DFT results

## As4 Ga3 In3 Sb2 [Pmm2, No. 25], neutral V_In defect (site 2 of 3), 24-atom cell, from the pure elements
r2SCAN+rVV10 results
ΔEf: 2.45 eV

## N4 Si1 Sn1 Zn2 [Pmn21, No. 31]
TASK results
orientationally averaged effective hole mass (harmonic average): 1.155 m0

## Al1 Au2 Ba1 Ga1 [Cmme, No. 67], Pt_Au defect (5-fold site), 1 in 12
hybrid DFT (HSE06) results
D(E) averaged from about 0.4 eV below to about 0.4 eV above EF: 0.470 states/eV per atom

## TaNbW2Mo4 [P2/m]
DFT-PBEsol results
atomic volume: 15.9 Å^3/atom

## Ga3BN3P [P3m1], neutral P vacancy, 32-atom cell
DFT-PBEsol results
remark: doubtful: the moment doesn't fit the electron count, so bands are partly filled on this k-mesh
total spin magnetic moment of the cell: 0.685 Bohr magnetons
highest spin moment of any atom: 0.080 Bohr magnetons

## Ti4InGa [C2/m]
hybrid DFT (HSE06) results
theoretical band gap Eg: 0.00 eV

## Al3 Ga1 S2 Se2 Te2 [P1, No. 1]
hybrid DFT (HSE06) results
strong optical absorption onset E_onset at 10 μm⁻¹: 3.631 eV
reflectance at 589 nm: 18.05 %
index of refraction n for 589 nm light: 2.477
absorption index k at 589 nm: 0.000
index of refraction n for 193 nm light: 2.534
absorption index k at 193 nm: 2.041

## Cs2GeF2Cl4 [I4/mmm], Al substituting for Ge, 1 in 4
DFT (r2SCAN) results
remark: doubtful
total spin magnetic moment of the cell: 0.500 Bohr magnetons
highest spin moment of any atom: 0.059 Bohr magnetons

## akimotoite (MgSiO3), Ga_Mg defect, 1 in 14
hybrid DFT (HSE06) results
theoretical largest spacing between adjacent energy levels near the Fermi level: 4.735 eV
theoretical occupied-unoccupied gap: 1.743 eV
total spin magnetic moment of the cell: 1 Bohr magnetons
highest spin moment of any atom: 0.257 Bohr magnetons
experiment: undoped MgSiO3 (enstatite, Pbca): band gap 8.8 eV (300 K, normal-incidence specular reflectance)

## Ga1 In3 S2 Se2 [P3m1, No. 156], neutral V_In defect (site 5 of 6), 48-atom cell, from the pure elements
PET-OMat-S (machine-learned potential) results
remark: doubtful: it includes the strain energy of another functional's geometry
ΔEf: 2.87 eV

## Cu1 In4 Pt2 [R-3m, No. 166], (10-11) slab, 11.0 Å film
hybrid DFT (HSE06) results
WF: 3.91 eV

## Ge1 Se10 Sn4 [P-3m1, No. 164], neutral Li_i defect, 45-atom cell
HSE06+D3(BJ) results
theoretical largest spacing between adjacent energy levels near the Fermi level: 0.703 eV
theoretical occupied-unoccupied gap: 0.000 eV